First-principles data

With HSE06+rVV10 on r2SCAN+rVV10 geometries, we obtain for one Na atom on free-standing graphene with a single C vacancy, at 2% biaxial tension (remark: the same calculation in r2SCAN+rVV10 missed its lab check; the saddle is unconfirmed) an E_TS for penetration vs. adatom on the pristine sheet of 3.73 eV.